DFT-PBEsol predicts that Li2SnGeSe2S2 [Cm] (remark: doubtful: the cell and its end members may not have kept one structure) has an enthalpy of mixing ΔH_mix from the Cm end members Li2SnGeS4 and Li2SnGeSe4 of -1.988 meV/atom.
DFT-r2SCAN predicts that Li2SnGeSeS3 [Cm] (remark: doubtful: the cell and its end members may not have kept one structure) has an enthalpy of mixing ΔH_mix from the Cm end members Li2SnGeS4 and Li2SnGeSe4 of 5.346 meV/atom.